Calculated properties

Formula	Functional	Remark	Adsorption energy from the isolated gas-phase atom, surface-incorporated or rearranged configuration [eV]
isolated Ir adatom at an Bi-alloyed A-type step edge on Ir(111) (Bi in alternate edge sites)	r2SCAN+rVV10	this method missed its lab check on metal adatoms; the added element's arrangement is assumed; one such structure, met by chance	-8.427
single adatom of Mo on Ta(110) with one quarter of its top-layer sites taken by Sb	r2SCAN+rVV10	this method missed its lab check on metal adatoms; the added element's arrangement is assumed; one such structure, met by chance	-6.579
single Ir adatom on 4H-SiC(0001), with one H on each top Si atom	r2SCAN+rVV10	this method missed its lab check on metal adatoms; one such structure, met by chance	-4.748
a single Mo adatom on Co(0001) with a quarter monolayer of N	RPBE	the same calculation in r2SCAN+rVV10 missed its lab check on metal adatoms; the added element's arrangement is assumed; one such structure, met by chance	-5.243
individual molybdenum adatom on a two-monolayer pseudomorphic copper film on Ru(0001)	r2SCAN+rVV10	this method missed its lab check on metal adatoms; a lower site may have been missed; functionals disagree on its spin; the added element's arrangement is assumed; one such structure, met by chance	-3.299
isolated Ru(ads) at step B (triangular microfacet) of Cu(111)	r2SCAN+rVV10	this method missed its lab check on metal adatoms; one such structure, met by chance	-4.804
individual iridium atom on otherwise adsorbate-free NiSi(010) (Pnma indexing, smallest lattice constant b)	r2SCAN+rVV10	this method missed its lab check on metal adatoms; the thin slab distorts; the surface is metastable, as it has a lower form; one such structure, met by chance	-8.393
a single Ru adatom on TiN(111), with a full layer of NH in the places of the next N	r2SCAN+rVV10	this method missed its lab check on metal adatoms; an idealized termination; one such structure, met by chance	-4.420
isolated Ru atom on pristine W2N(001) (tetragonal, prototype β-Mo2N)	rev-vdW-DF2	the same calculation in r2SCAN+rVV10 missed its lab check on metal adatoms; the surface is metastable, as it has a lower form; one such structure, met by chance	-6.764
a single Ru adatom on W(110) with Bi in a quarter of its top layer	r2SCAN+rVV10	this method missed its lab check on metal adatoms; the added element's arrangement is assumed; one such structure, met by chance	-8.452
a single Rh adatom on Si(100)-(2×1), with one Cl on each dimer atom	r2SCAN+rVV10	this method missed its lab check on metal adatoms; may depend on the cell and k-mesh; one such structure, met by chance	-4.953
individual Si atom on an uncovered GaN(10-10) substrate	r2SCAN+rVV10	not checked against measurements; one such structure, met by chance	-5.109
Mo adatom on Pt(100)	r2SCAN+rVV10	this method missed its lab check on metal adatoms; one such structure, met by chance	-6.479
isolated Zr adatom on single-layer MoS2	r2SCAN+rVV10	this method missed its lab check on metal adatoms; one such structure, met by chance	-4.212
a single Ir adatom on Al(111)	r2SCAN+rVV10	this method missed its lab check on metal adatoms; one such structure, met by chance	-8.390
single Rh adatom at a B-type step on Rh(111) with 50% Ag in the edge row, at every other site	DFT (PBEsol)	the same calculation in r2SCAN+rVV10 missed its lab check on metal adatoms; the added element's arrangement is assumed; one such structure, met by chance	-6.719